Computed values

At the r2SCAN+rVV10 level, Y₂GeAt₂ (space group R-3m, #166) shows a mean Bader basin volume (Y) of 16.8 Å³, a mean Bader basin volume (Ge) of 36.7 Å³ and a mean Bader basin volume (At) of 49.5 Å³.
According to r2SCAN+U, Ba5Ti4TaO15 (space group Cmmm) has a mean Bader charge (Ba) of 1.57 e, a mean Bader charge (Ti) of 2.29 e, a mean Bader charge (Ta) of 2.95 e and a mean Bader charge (O) of -1.33 e.